(11-20)-oriented BaTaRhO6 surface (P312), 5.3 Å thick film; DFT (LDA); net magnetization: 0.0 μB/atom
CdI2-type VBr2 (P-3m1), sheet, 2 layers; LDA (VWN) (remark: not the ground state); net magnetization: 1.0 μB/atom
L12 Fe3Ni (Pm-3m), (111) surface, 6.0 Å film; DFT-r2SCAN; net magnetization: 2.4 μB/atom
(110)-oriented TiPd3Zn2 surface (P4/mmm), 8.1 Å thick film; BEEF-vdW; net magnetization: 0.2 μB/atom